Simulation summary

Formula & Space group & Functional & Volume by a learned potential, on a structure that it relaxed and DFT didn't [Å³ per atom] & Formation energy by a learned potential, on a structure that it relaxed and DFT didn't [eV per atom] & Energy above rivals by a learned potential, on a structure that it relaxed and DFT didn't [meV per atom] \\
\hline
AgSi3As5 & P-1 & a learned potential, on a structure that the potential relaxed and DFT didn't & 23.16 & 0.016 & 99 \\